DFT results

| Formula | Symmetry | System | Method | Average volume per atom [Å3/atom] |
|---|---|---|---|---|
| ZrHf2SSe5 | #156 | +0.5% isotropic strain within the (0001) plane | PBE+D3(BJ) | 24 |